Computed values

With WC, we obtain for Li$_{2}$BrI (Cm, monoclinic) (remark: doubtful) a hole mass (harmonic mean over directions) of 1.223 m_e.